Simulation summary

In-Ga-Zn oxide (amorphous, 1:3:6 metal atomic ratio), O atom (bonded to 1 In, 1 Ga and 2 Zn; 2.83 Å from the defect) at interstitial H (charge -1; as H on metal; nearest metals Zn at 1.6 Å, Zn at 1.9 Å, Zn at 2.7 Å, Ga at 2.9 Å and Zn at 3.3 Å) / LAK on r2SCAN geometries (remark: such values missed their lab check; a learned potential made the glass; usually not the lowest form at this charge; includes a lasting rearrangement of the glass) / ¹⁷O C_Q: 2.36 MHz
beta-Ga2O3, selenium at the oxygen position, charge +1, spin 1/2, on the O site with 3 Ga at a mean 1.91 Å, about C1 symmetry, nucleus: O with 3 Ga at 1.85 to 1.93 Å, 3.26 Å from the atom with the most spin / DFT-HSE06 (remark: this charge is never the stable one) / ¹⁷O A-tensor eigenvalue of smallest magnitude: -10.6 MHz / intermediate-magnitude principal value of the ¹⁷O hyperfine tensor: -10.9 MHz / ¹⁷O A-tensor eigenvalue of largest magnitude: -26.8 MHz / core-polarization contribution to the ¹⁷O isotropic hyperfine coupling constant: 4.12 MHz
luzonite AlGa3As4 in #215, tantalum at the gallium position, an ordered alloy / DD-RSH-CAM (remark: spin-orbit coupling matters here, and is left out; less sure for a partly filled d or f shell; a charge may not be stable) / charge-state transition level (+2/+1) referenced to the VBM: 0.22 eV / charge-state transition level (+2/+1) under the CBM: 1.67 eV
α-cristobalite SiO2(101) at a hydroxyl coverage of 4.9 nm⁻² (one OH per silanol Si), reaction O-H* + SiMe4 → O-SiMe3* + CH4 (first ligand exchange), 1.63 nm² cell / transition-state theory on rev-vdW-DF2//r2SCAN+rVV10 (remark: r2SCAN+rVV10 missed its lab check on barriers) / base-10 logarithm of the forward reaction rate constant (s⁻¹) from the adsorbed complex at 300 °C: -3.4 / base-10 logarithm of the forward reaction rate constant (s⁻¹) from the adsorbed complex at 400 °C: -1.2
a-In-Zn-O (cation ratio In:Zn = 5:1), O atom (bonded to 3 In; 3.19 Å from the defect) at interstitial H (charge -1; as H on metal; nearest metals In at 1.9 Å, In at 2.0 Å, In at 2.9 Å, In at 3.1 Å and In at 3.3 Å) / HSE06 on r2SCAN geometries (remark: such values missed their lab check; a learned potential made the glass; usually not the lowest form at this charge; includes a lasting rearrangement of the glass) / ¹⁷O C_Q: 5.44 MHz
A-type La2O3, nickel at the lanthanum position, net spin 2 μB at charge -1 and 1 μB at charge -2, in a metastable form at charge -2 / HISS (remark: it has rearranged away from the named sites; such values missed their lab check) / vertical photoionization energy for electron emission from charge state -2: 3.22 eV
ZnTe:Br (F-43m, [Br] = 1.1×10²¹ cm⁻³, 6.25% of the Te sublattice), periodic array of neutral dopants, at the undoped r2SCAN+rVV10 lattice, no spin-orbit coupling / TASK on r2SCAN geometries (remark: not checked against measurements) / E_F − E_C (rigid-band approximation, undoped host at the same electron concentration): 0.592 eV / DOS at the Fermi level in the rigid-band approximation (undoped host, same electron density): 6.2e+21 per eV per cm³
Si vacancy near the interface of SiO2 on the polar faces of 4H-SiC (model 4), 6.4 Å into the 4H-SiC from interface 2, the C face, (000-1), of 4H-SiC against SiO2, at a site bonded to 4 C / HISS (remark: one site in one model; the same calculation in HSE06 missed its lab check) / effective correlation energy U for defect charge q = -2: 0.38 eV / effective correlation energy U for defect charge q = -3: 0.49 eV
Mn_i in a-SiN:H ([H] = 20 at.%), charge 0, mean over cells / DFT-r2SCAN (remark: the glass is a bond-switching model) / Bader atomic charge of Mn at the TS of the hop: 1.29 e / net spin moment at the transition state of migration: 5 μB / distance from Mn to its nearest atom at the transition state of migration: 1.80 angstrom / strain energy of the glass at the transition state of migration: 6.07 eV
antipolar Pbca-Hf0.5Zr0.5O2 with 6.25% of the host cations replaced by praseodymium and 1.56% of the oxygen sites left vacant to compensate, stress-free, one quasi-random Hf15Zr15Pr2O63 cell / r2SCAN+rVV10 / average volume per cation: 33.86 Å³
elementary step CH3CH2I* → C2H5* + I* on Ru(0001) precovered with 1.9 cyclopentadienyl groups per nm², 1.59 nm² cell / harmonic transition-state theory on r2SCAN+rVV10//rev-vdW-DF2 (remark: the same calculation in rev-vdW-DF2 missed its lab check on clean surfaces' barriers; further bonds break past the saddle) / log10 k_f(200 °C) in s⁻¹: 12.2 / log10 k_f(300 °C) in s⁻¹: 12.4 / log10 k_f(400 °C) in s⁻¹: 12.4 / log₁₀(k_−1/s⁻¹), reverse step, per site with θ = 1 for each reacting adsorbate, T = 300 °C: -1.6
wurtzite AlN in #186, pair made of carbon at the nitrogen position and calcium at the aluminum position, charge +1, spin 1/2, about Cs symmetry, nucleus: Ca with 3 N at 2.17 to 2.23 Å and 1 C at 2.31 Å, part of the defect, 2.23 Å from the atom with the most spin / DFT-HSE06 (remark: this charge is never the stable one; the sign means little, as η is near 1) / ⁴³Ca nuclear quadrupole coupling constant: 5.44 MHz / asymmetry parameter of the electric-field-gradient (EFG) tensor: 0.96
wurtzite GaN in #186, pair made of indium at the gallium position and a nitrogen-site vacancy, charge 0, spin 1/2, about Cs symmetry, nucleus: N with 4 Ga at 1.93 to 1.96 Å, 3.85 Å from the atom with the most spin, mean of 2 alike / r2SCAN on HSE06 geometries / ¹⁴N nuclear quadrupole coupling constant: 0.41 MHz / Voronoi spin population of the atom: 0.023 electrons
bare (110)-oriented W, gain peak (mostly the C-O stretch of O bonded to C and W) in the infrared difference spectrum (after less before, reacting groups only, field normal to the surface, 20 cm-1 line width) of the step Mo(CO)6 → Mo(CO)5* + CO*, 1.1 nm² cell / r2SCAN+rVV10 (remark: such values missed their lab check in r2SCAN+rVV10; the product may have lower forms) / harmonic vibrational frequency: 1208 cm⁻¹
the aqueous cleavage of the Si-O bond of Si(OH)2-O in the ring Si(OH)2O(SiH2O)2 (a cluster model of strained SiO2) by water (helped by H3PO4), 3 further explicit waters, etchant at 1 mol/L, associative path / ωB97M-V/SMD//B3LYP-D4 (remark: this method missed its lab check) / E_el(reactant complex) − E_el(separated reactants): -46.7 kJ mol⁻¹ / electronic energy of INT1 (adduct) relative to the isolated reactants: -20.4 kJ mol⁻¹
Pt in Fm-3m, solute Co on the (111) surface, unreconstructed, with the B step (close-packed, with a triangular microfacet), on the vicinal (332) surface with terraces 12.8 Å wide, one Co per 8.3 Å of step, with Co in place of a top-layer Pt atom in the terrace's middle / DFT-PBEsol / atomic magnetic moment of cobalt: 2.1 μB
(001)-oriented tetragonal P4mm PbTiO3 sandwiched between SrO-terminated SrRuO3(001) (bottom) and Pd(001) (top), with the electrodes shorted, 17 cation planes thick, ending in TiO2, cubic perovskite SrRuO3 and fcc Pd strained to fit the film, abrupt single-domain model, polarized away from the top interface, planes counted from the interface that the polarization points away from / r2SCAN+rVV10 (remark: not checked against measurements) / DOS(E_F) of cation plane 13: 0.072 per eV per cation / DOS(E_F) of cation plane 14: 0.0027 per eV per cation / DOS(E_F) of cation plane 15: 0.35 per eV per cation / DOS(E_F) of cation plane 16: 0.0046 per eV per cation / DOS(E_F) of cation plane 17: 0.28 per eV per cation
hydrolysis of GeH(OH)2–SiH3 (a cluster mimicking SiGe) at the Ge–Si bond promoted by H3PO4(aq), 3 further explicit waters, etchant at 1 mol/L, direct path with no adduct / ωB97M-V/SMD//B3LYP-D4 (remark: this method missed its lab check) / E_el(reactant complex) − E_el(separated reactants): -46.4 kJ mol⁻¹ / electronic energy of the first transition state relative to the separated reactants (Ge-O forms, Ge-Si breaks and H transfer): 112.1 kJ/mol / relative electronic energy of the bond-cleaved intermediate with a new group on the central atom (separated reactants as zero): 106.6 kJ mol⁻¹ / electronic energy of the second saddle point (2 H transferred) relative to the separated-reactant asymptote: 116.9 kJ mol⁻¹ / E_el(product complex) − E_el(separated reactants): -59.4 kJ mol⁻¹
ZrHfO4 in #7, pair made of carbon at the oxygen position and strontium at the hafnium position, polar orthorhombic phase, Hf and Zr in alternate (001) planes, charge -1, spin 1/2, on the O site with 2 Hf and 1 Zr at a mean 2.11 Å, about C1 symmetry, nucleus: Hf with 7 O at 1.99 to 2.60 Å and 1 C at 2.17 Å, 2.17 Å from the atom with the most spin / DFT-HSE06 (remark: the isotropic part lacks core polarization) / isotropic component of the ¹⁷⁷Hf hyperfine tensor: 7.21 MHz / ¹⁷⁷Hf dipolar HFC A_dip (A∥ = A_iso + 2A_dip): 3.36 MHz
metal-ferroelectric-metal stack of (001)-oriented Pca2_1 Hf0.5Zr0.5O2 and Co-terminated CoSi2(001) at zero bias, 8 cation planes thick, ordered alloy, fluorite-type CoSi2 strained to fit the film, abrupt single-domain model, polarization counted from cubic fluorite / PBEsol with a finer k-mesh on r2SCAN+rVV10 geometries (remark: the same calculation in HSE06 missed its lab check; the electrode is strained by up to 5.1%) / electron Schottky barrier height with polarization pointing away from the interface: 1.24 eV / electron barrier height for polarization directed toward the interface: 2.69 eV / hole injection barrier at the electrode to which the polarization points: 1.37 eV
anatase TiO2 in #141, bismuth at the titanium position, net spin 1 μB at charge 0 and 0 μB at charge -1 / DFT-r2SCAN (remark: one charge is never the lowest (negative U); such values missed their lab check) / reorganisation energy λ for q = 0, starting at the q = -1 equilibrium geometry: 0.77 eV / Huang–Rhys factor S for relaxation in charge state 0 from the geometry of charge state -1: 14 / ħω_eff, charge state q = 0, along the 0/-1 configuration coordinate: 47 meV / reorganisation energy λ for q = -1, starting at the q = 0 equilibrium geometry: 0.78 eV / Huang–Rhys factor S for relaxation in charge state -1 from the geometry of charge state 0: 14 / ħω_eff, charge state q = -1, along the 0/-1 configuration coordinate: 47 meV
isolated V adatom on Cl-terminated Si(100)-(2×1) (one Cl per dimer atom) / r2SCAN+rVV10 (remark: a lower site may have been missed; the adatom is metastable, as it's lower once it enters or rearranges the surface; may depend on the cell and k-mesh) / d_min(adatom–Cl) at the lowest-energy adsorption site: 2.51 angstrom / height above the topmost atom of the clean surface at the most stable adsorption site: -0.12 angstrom / q_Bader at the most stable adsorption site: 1.06 e / Hirshfeld spin moment (absolute value) of the adsorbed atom at its global-minimum adsorption site: 3.15 μB
tetragonal rutile SnO2, pair made of tantalum at the tin position and a tin-site vacancy, in the lowest form on its migration path / DFT-r2SCAN (remark: not checked against measurements) / relaxation volume in charge state -3 with the Fermi level at the valence band maximum: 7.3 Å³ / relaxation volume for q = -3, E_F at the CBM: -18.4 Å³
F-terminated amorphous HfO2 (6.7 F nm⁻²), surface Hf atom (bonded to 3 O and 3 F, and to F of the adsorbate; 2.7 Å below the adsorbate-free surface's top heavy atom) beside intact adsorbed HF, coverage 0.84 per nm² / r2SCAN ΔSCF on r2SCAN+rVV10 geometries (remark: its lab check passed, but had no case like this; one small patch, and a learned potential made the glass; the surface is metastable, as it has a lower form; its calibration, in a metal, may not carry over; at best metastable, as a reacted form is lower; a bond of the surface opens; less sure for a transition metal in a compound) / Hf 4f7/2 core-level binding energy (CLBE, from the surface's pre-adsorption vacuum level, aligned to one measured peak): 22.70 eV
wurtzite BeO, rhodium at the beryllium position / r2SCAN with HSE06 band edges (remark: less sure for a partly filled d or f shell; an unsure finite-size correction; the host's gap may be too narrow) / charge-state transition level (+2/+1) referenced to the VBM: 1.76 eV / charge-state transition level (+2/+1) under the CBM: 7.80 eV / charge-state transition level (-2/-3) referenced to the VBM: 7.76 eV / charge-state transition level (-2/-3) under the CBM: 1.80 eV
AlZr in #63, pair made of an interstitial oxygen atom and a zirconium-site vacancy / RPBE + defect scattering theory (remark: not checked against measurements; only metastable, as the same atoms are lower as a pair) / direction-averaged residual resistivity per atomic percent in the dilute limit: 51.7 μΩ cm per at.%
gaseous Y(allyl)3, name: tris(allyl)yttrium / ωB97M-V//ωB97X-D3(BJ) / C 2p AO contribution to the excess-electron MO (optimized anion): 44 % / Y 4d AO contribution to the excess-electron MO (optimized anion): 33 % / Y 5s AO contribution to the excess-electron MO (optimized anion): 8 % / added-electron orbital character not attributable to occupied free-atom shells (geometry-optimized anion): 12 % / r.m.s. radius of the attached electron's orbital in the geometry-optimised anion: 2.4 angstrom
Si0.5Ge0.5 (100) (2x1, H termination, 1 H/dimer atom), reaction Si-H* + InMe3 → Si-InMe2* + CH4 (ligand exchange on a hydrogen-ended surface), 1.22 nm² cell / HSE06-D3(BJ)//r2SCAN+rVV10 (remark: not checked against measurements; one random arrangement of the alloy) / adsorption energy prior to reaction, negative for binding: -0.66 eV / energy change on going from the separated reactants to the separated products: -1.43 eV / ΔE_rxn from the separated reactants to the adsorbed products, prior to desorption: -1.59 eV / energy required to desorb the gaseous product: 0.16 eV
wurtzite GaN with Sr on 8.33% of the cation sites and Sn on 8.33% of the cation sites, stress-free, one quasi-random Ga40Sr4Sn4N48 cell, single domain / DFT-HSE06 (remark: not checked against measurements) / elastic stiffness coefficient c11 (Voigt notation): 298 GPa / elastic stiffness coefficient c12 (Voigt notation): 120 GPa / elastic stiffness coefficient c13 (Voigt notation): 98 GPa / elastic stiffness coefficient c33 (Voigt notation): 315 GPa / elastic stiffness coefficient c44 (Voigt notation): 81 GPa
transition state for Cl diffusion into the Si-terminated tetragonal MoSi2(112) surface, 1.2 Cl atoms/nm², between its most stable site on the surface and that up to 2.15 Å deep / rev-vdW-DF2 (remark: the saddle leads to a state with a displaced host atom) / maximum host-atom displacement: 1.73 angstrom / strain energy in the host matrix: 5.69 eV
HfSiO4 in I41/amd, Al on Si's site next to a vacancy of O, charge +1, Cs symmetry / DFT-r2SCAN / interatomic distance d_Al–O from the defect Al, averaged over 3 adjacent O atoms: 1.709 angstrom / total spin magnetic moment: 0 μB
c-BN, pair made of carbon at the boron position and a boron-site vacancy, charge +1, spin 3/2, about Cs symmetry, nucleus: N with 1 C at 1.45 Å and 2 B at 1.56 Å, 2.82 Å from the atom with the most spin / DFT-HSE06 / ¹⁴N HFC principal value A_ii (lowest in magnitude): 11.0 MHz / ¹⁴N principal hyperfine coupling constant (middle by magnitude): 11.3 MHz / A(¹⁴N) principal value (largest in magnitude): 33.1 MHz / part of the ¹⁴N hyperfine constant a_iso due to core-electron spin polarization: -7.24 MHz